Computed values

| formula | space group | theory | result |
|---|---|---|---|
| monoclinic RhKBr4 | #15 | r2SCAN+rVV10 | hole effective mass at 7° from the normal to the ab plane 3.5 m_e; hole effective mass at 7° from the a axis 12 m_e; hole effective mass along b 17 m_e |
| C13H15Cl2NO3Ru | P-1 | r2SCAN+rVV10 | hole effective mass along b 3.7 m_e |
| La2WO4(TeO3)2 | C2/c | r²SCAN | hole effective mass at 5° from [101] 2.1 m_e; hole effective mass at 9° from [10−1] 14 m_e; hole effective mass along b 15 m_e |
| monoclinic InCd2TlCl8 | #12 | r2SCAN+rVV10 | hole effective mass at 5° from the a axis 0.44 m_e; hole effective mass at 5° from the normal to the ab plane 5.5 m_e; hole effective mass along b 33 m_e |
| Cs3Sr2SnBr9 | P-3m1 | r2SCAN+rVV10 | ab-plane hole mass 4.0 m_e; effective hole mass along the crystallographic c axis 15 m_e |
| monoclinic Ga2K2As2O | #12 | r²SCAN | hole effective mass along b 0.20 m_e; hole effective mass at 15° from the a axis 3.8 m_e; hole effective mass at 15° from the normal to the ab plane 8.4 m_e |
| orthorhombic MnFr3O4 | #44 | r2SCAN+U+rVV10 | hole effective mass along b 6.9 m_e; effective hole mass along the crystallographic c axis 17 m_e; effective hole mass parallel to a 18 m_e |
| monoclinic UMn2Na3Se6 | #12 | r²SCAN | hole effective mass along b 0.59 m_e; hole effective mass at 4° from the a axis 0.72 m_e; hole effective mass at 4° from the normal to the ab plane 5.7 m_e |
| CsRbH2Cl4 | I422 | r2SCAN+rVV10 | ab-plane hole mass 1.6 m_e; effective hole mass along the crystallographic c axis 19 m_e |
| rhombohedral KSn4P3O12 | #161 | r²SCAN | ab-plane hole mass 4.8 m_e; effective hole mass along the crystallographic c axis 11 m_e |
| tetragonal ordered Cs0.25K0.75H | #139 | r2SCAN+rVV10 | ab-plane hole mass 0.99 m_e; effective hole mass along the crystallographic c axis 1.9 m_e |
| Bi2TeSI2 | Pm | r2SCAN+rVV10 | hole effective mass along b 0.95 m_e; hole effective mass at 17° from the normal to the bc plane 1.6 m_e; hole effective mass at 17° from the c axis 3.2 m_e |
| monoclinic NpCrBa2S6 | #12 | r²SCAN | hole effective mass along b 1.1 m_e; hole effective mass at 11° from the c axis 2.5 m_e; hole effective mass at 11° from the normal to the bc plane 4.3 m_e |
| KLuP2O7 | P21/c | r²SCAN | hole effective mass at 20° from the normal to the ab plane 8.0 m_e; hole effective mass along b 9.3 m_e; hole effective mass at 20° from the a axis 24 m_e |
| Sn2Se3 | Pnma | r2SCAN+rVV10 | effective hole mass parallel to a 0.83 m_e; effective hole mass along the crystallographic c axis 0.99 m_e; hole effective mass along b 1.0 m_e |
| AgCuZrSe3 | Cmcm | r²SCAN | effective hole mass parallel to a 0.21 m_e; effective hole mass along the crystallographic c axis 0.83 m_e; hole effective mass along b 24 m_e |